1. bilayer of H-WSTe (Te-W-S from the bottom) on WSe2 sliding from AbA BcB to AbA CaC stacking, stacking order: bottom → top, anions: uppercase, in-plane lattices: strained to match: r2SCAN+rVV10 (remark: not checked against measurements) interlayer E_b (AbA CaC) 21.88 meV/Å^2, interlayer slip barrier from AbA CaC stacking 16.83 meV per unit cell, sliding barrier per unit area E_b/A from AbA CaC stacking 1.757 meV/Å^2, sliding barrier (out of AbA BcB stacking) 10.12 meV per unit cell, peak interlayer shear stress on sliding from AbA CaC stacking 433 MPa
2. gaseous ZrCl4(NMe3), name: tetrachloro(trimethylamine)zirconium: binary-encounter-Bethe (BEB) theory on Hartree-Fock orbitals with an ωB97M-V threshold (remark: not checked against measurements; Hartree-Fock's electronic state may differ from DFT's) total electron-impact ionization cross section Q_ion(12 eV) 0.364 Å², total electron-impact ionization cross section Q_ion(15 eV) 2.59 Å², total electron-impact ionization cross section Q_ion(20 eV) 8.56 Å², total electron-impact ionization cross section Q_ion(30 eV) 17.0 Å², total electron-impact ionization cross section Q_ion(50 eV) 24.0 Å², total electron-impact ionization cross section Q_ion(70 eV) 25.5 Å²
3. amorphous InGaZnO4 of low density (4.75 g/cm³), Ga atom (bonded to 4 O; 3.98 Å from the defect) at an O vacancy (charge +2; the missing O was bonded to 1 In, 1 Ga and 1 Zn; nearest metals In at 2.3 Å, Zn at 2.4 Å, Ga at 2.7 Å, Zn at 2.9 Å and Zn at 3.5 Å): r2SCAN (remark: not checked against measurements; a learned potential made the glass; includes a lasting rearrangement of the glass; without the cell's charged background, about 0.2 eV higher per unit of positive charge; with the core hole its sign may differ) Ga 1s binding energy shift in the initial-state approximation, relative to the Ga mean in the pristine film -0.11 eV, initial-state Ga 1s core-level binding energy shift relative to the same atom in the defect-free structure 0.10 eV
4. reaction of surface-bound Mo(NH₂)Br with one hydrogen adatom that leaves Mo(NH₂) and HBr adsorbed on the Mo/N-terminated (001) face of beta-phase Mo₂N: RPBE//rev-vdW-DF2 (remark: this method puts whole depositions too far uphill; the program warned about an electronic state) surface reaction energy ΔE, each adsorbate in its own cell 2.63 eV